adsorbed SiCl₂ on the hydroxylated (1̄11) surface of monoclinic ZrO₂, with 4.5 bridging OH groups per nm² (coverage 0.75 per nm², intact) was studied in r²SCAN+rVV10 (remark: a bond of the surface opens), where its shortest bond from adsorbate Cl to surface Zr equals 2.83 Å, its shortest bond from adsorbate Si to surface Zr equals 2.73 Å, its shortest bond from adsorbate Si to surface O equals 1.75 Å and its largest change in Si-Cl bond length on adsorption equals 0.137 Å.